Computed values

| Compound | Symmetry | Method | Result |
|---|---|---|---|
| Zr4PtGa3 | No. 38 | r2SCAN | formation energy from the elements -0.79 eV per atom |
| BaO | P42/mnm | an optimally tuned hybrid (PBE-based, with a spin-orbit correction) | offset of the lowest direct gap above the band gap, calculated with the optimally tuned hybrid 0.27 eV |